Q: What does LDA give for ordered GeSc₂Se₁.₅Te₂.₅ (#160)?
A: The DOS within ~0.4 eV of EF is 0.234 states/eV per atom.